First-principles data

crystal & case & theory & remark & wavenumber of the stiffest harmonic H mode [cm-1] & Bader charge on H [e] \\
\hline
one H atom captured by and sitting in an O vacancy of amorphous InGaZnO$_4$ & q = -1, d(H–Ga) = 1.60 Å, 2.12 Å, d$_{min}$(H···O) = 2.47 Å & r2SCAN & a learned potential made the glass; this method's wavenumbers just missed their lab check & 1729 & -0.47 \\